First-principles data

| crystal | system | method | remark | C_Q(¹⁷O) [MHz] |
|---|---|---|---|---|
| amorphous InGaZnO4 (cooled at 3 K/ps) | O atom (bonded to 1 Ga and 3 Zn; 2.93 Å from the defect) at an O vacancy (charge 0; the missing O was bonded to 2 Ga and 2 Zn; nearest metals Ga at 1.5 Å, Zn at 1.8 Å, Zn at 1.9 Å, Ga at 2.4 Å and Zn at 3.5 Å) | HSE06 on r2SCAN geometries | such values missed their lab check; a learned potential made the glass | -4.05 |